Computed values

At the LDA level, PtF3 [R-3c] shows a density of states within about 0.2 eV of the Fermi level of 0.761 states/eV per atom. At the PBEsol+SOC level, Hf<sub>2</sub>NbSb [P4/mmm] shows a density of states within about 0.2 eV of the Fermi level of 0.657 states/eV per atom. According to HSE06, Nb<sub>4</sub>Ta<sub>3</sub>Mo<sub>2</sub> [P-3m1] (remark: without LO-TO splitting) has a highest zone-center phonon frequency of 218 cm⁻¹. According to LAK, ZnO (zinc oxide) (+4.5% shear strain between [1-100] and [11-20]) has a theoretical smallest direct gap of 1.408 eV. Experimentally, unstrained ZnO (wurtzite, P63mc) has a band gap of 3.37 eV (bulk). At the r²SCAN level, Ga<sub>4</sub>P<sub>2</sub>AsSb [P3m1] (on the lattice of Al4P2AsSb) (remark: without LO-TO splitting) shows a highest zone-center phonon frequency of 358 cm⁻¹. According to PBEsol+D3(BJ), ZnSiPSb [Cc] has a volume of 21.9 Å³ per atom. According to SevenNet-l3i5 (machine-learned potential), Ta<sub>3</sub>S [Pm-3n] has a formation energy of -0.01 eV per atom. At the PBEsol level, TiHf<sub>2</sub>CN<sub>2</sub> [I4mm] (on the lattice of TiNb2CN2) shows a resistivity at 300 K of 16.5 μΩ cm. At the r²SCAN level, ordered Ge<sub>0.5</sub>Si<sub>0.5</sub>O<sub>2</sub> [Cmmm] (-2% biaxial strain in the (001) plane) shows a lattice constant a of 5.926 Å, a lattice constant b of 5.990 Å, a lattice constant c of 2.809 Å, a density of 5.485 g/cm³, a mean distance to the nearest neighbour of 1.784 Å and a shortest distance from Ge to its first shell of neighbours of 1.855 Å. At the PBEsol level, AuCuGa<sub>2</sub>Se<sub>4</sub> [I-42m] shows a volume of 22.8 Å³ per atom. At the HSE12s level, MoRuHg [I4mm] shows an elastic Debye temperature of 322.8 K. At the LDA level, Mg<sub>3</sub>Sc<sub>4</sub>Rh [P4/mmm] (remark: doubtful) shows a net magnetic moment of 0.00 μB per atom. According to PBEsol, CdBe<sub>3</sub>S<sub>2</sub>Te<sub>2</sub> [Pm] (remark: without LO-TO splitting) has a highest zone-center phonon frequency of 578 cm⁻¹. At the r²SCAN level, K<sub>4</sub>SnPbSe<sub>2</sub>Te<sub>2</sub> [Pm] shows a mean electron effective mass of 0.38 electron masses. According to rVV10, GaSb<sub>3</sub>STe<sub>5</sub> [R3m] (at 2 GPa) has a density of states within about 0.2 eV of the Fermi level of 0.159 states/eV per atom. At the PBEsol level, monoclinic SnHgLi2SSe3 [#8] shows a hole mass (harmonic mean over directions) of 0.362 m_e, a shear modulus (Hill average) of 13.21 GPa, a Young's modulus (Hill average) of 35.26 GPa, a Poisson's ratio (Hill average) of 0.335 and a longitudinal speed of sound in a polycrystal of 3.243 km/s. According to PET-OMat-S (machine-learned potential), AlBN2 [R3m] (at 6 GPa) has a mean lattice thermal conductivity at 300 K of 36.39 W/(m K), a lattice thermal conductivity across the c axis at 300 K of 31.32 W/(m K), a lattice thermal conductivity along the c axis at 300 K of 46.53 W/(m K) and a mean lattice thermal conductivity at 300 K with a single isotope of each element of 36.84 W/(m K). According to optPBE-vdW, SnTe<sub>2</sub> (tin ditelluride) [Pnnm] has a density of states within about 0.2 eV of the Fermi level of 0.270 states/eV per atom. At the r²SCAN level, SrNiSeO<sub>6</sub> [P312] (on the lattice of SrNiTeO6) (remark: without LO-TO splitting) shows a highest zone-center phonon frequency of 687 cm⁻¹. At the rigid-ion Morse (force field) level, ordered Mg<sub>0.5</sub>Zn<sub>0.5</sub>O [Cmmm] (+1% biaxial strain in the (001) plane, other dimensions held) shows an energy relative to the unstrained cell of 1.733 meV/atom and a mean in-plane stress, positive in tension of 2.210 GPa. According to LDA (VWN), RhPt<sub>3</sub> [Pmmm] has a density of states within about 0.2 eV of the Fermi level of 1.874 states/eV per atom and a mean Fermi velocity of 3.197 10⁵ m/s. At the LDA level, Hg<sub>2</sub>Mg<sub>2</sub>Se<sub>3</sub>Te [P-4m2] shows a formation energy of -0.68 eV per atom. According to PBEsol, NaZnAsO<sub>4</sub> (sodium zinc arsenate) [I-4] has a mean electron effective mass of 0.43 electron masses. At the r²SCAN level, Zn<sub>2</sub>Si [Immm] (remark: doubtful: two programs disagree under PBEsol) shows a mean distance to the nearest neighbour of 2.565 Å, a lattice constant a of 2.565 Å, a lattice constant b of 3.804 Å, a lattice constant c of 9.200 Å and a mean distance from the Zn site to its 12 nearest neighbours of 2.776 Å. At the r²SCAN level, Cd<sub>3</sub>Mg<sub>2</sub>SeTe<sub>4</sub> [I-4m2] shows a lattice constant a of 4.562 Å, a lattice constant c of 31.72 Å, a density of 4.906 g/cm³, a mean distance to the nearest neighbour of 2.761 Å, a shortest distance from Se to its first shell of neighbours of 2.631 Å and a longest distance from Se to its first shell of neighbours of 2.631 Å. At the PBEsol level, MnCoNi<sub>10</sub> [C2/m] shows a density of states within about 0.4 eV of the Fermi level of 1.263 states/eV per atom, a spin polarisation near the Fermi level of -45.74 % and a largest spin moment on one atom of 3.042 μB. According to HSE06, InFeF<sub>6</sub> [P-1] has a largest spin moment on one atom of 4.290 μB. According to AM05, CuPSe [Pnma] has a formation energy of -0.04 eV per atom. At the r²SCAN level, Ca<sub>3</sub>W<sub>2</sub>As<sub>6</sub> [I4/mmm] (remark: without LO-TO splitting) shows a highest zone-center phonon frequency of 322 cm⁻¹. At the HSE06 level, HfPtZn [Cmcm] (remark: without LO-TO splitting) shows a highest zone-center phonon frequency of 222 cm⁻¹. According to r²SCAN, MgTaNi<sub>2</sub> [P4/mmm] has a bulk modulus of 117 GPa. At the PBEsol level, Zn<sub>5</sub>InTe [P4/mmm] (remark: without LO-TO splitting) shows a highest zone-center phonon frequency of 162 cm⁻¹.